{"compound": "trigonal TiSn₂S₆", "space_group": "P3̄1m", "method": "LDA", "remark": "doubtful: the cell and its end members may not have kept one structure", "energy relative to the composition-weighted average of SnS₂ and TiS₂ in their P3̄m1 forms [meV/atom]": 98.44}